Calculated properties

Compound	Symmetry	Case	Method	Result
trigonal HfTaNb2N4 (hafnium tantalum niobium nitride)	P3m1	neutral tantalum antisite on the niobium site (site 1 of 2), 32-atom host supercell	r2SCAN meta-GGA	DOS within ~0.4 eV of EF 0.228 states/eV per atom
rhombohedral AgTaO3 (silver tantalate)	R-3c	-	HSE06@PBE	computed maximum gap around the Fermi energy 3.836 eV; computed electronic gap between occupied and empty levels 3.836 eV
Fe2CoNi2	I4/mmm	-	DFT (PBEsol)	net magnetization 1.50 Bohr magnetons per atom
monoclinic Mn2AlAs (manganese aluminum arsenide)	P2_1	(100) face, 9.4 Å thick film	DFT (PBE)	DOS within ~0.2 eV of EF 0.710 states/eV per atom; spin polarization near the Fermi level 0.16 %; largest on-site spin moment 2.748 μ_B